amorphous InGaZnO4 (cooled at 270 K/ps), Zn atom (bonded to 5 O; 3.97 Å from the defect) at an O vacancy (charge 0; the missing O was bonded to 2 In and 1 Ga; nearest metals In at 1.7 Å, In at 2.1 Å, Ga at 2.4 Å, Ga at 3.1 Å and Ga at 3.4 Å) by HSE06 on r2SCAN geometries (remark: such values missed their lab check; a learned potential made the glass; the structure isn't a minimum in HSE06) -> quadrupole coupling C_Q of ⁶⁷Zn -14.8 MHz